Simulation summary

Crystal & Symmetry & System & Method & Median mean free path of heat-carrying phonons [nm] & Median speed of heat-carrying phonons [km s⁻¹] & κ-weighted median phonon relaxation time [ps] \\
\hline
UBa₃TlS₆ & R3̄c & calculated at 300 K & r²SCAN+rVV10 & 20 & 1.7 & 12 \\